L12-ordered IrMn₃ was studied in rev-vdW-DF2, where its total magnetic moment per atom equals 0.3 μB per atom.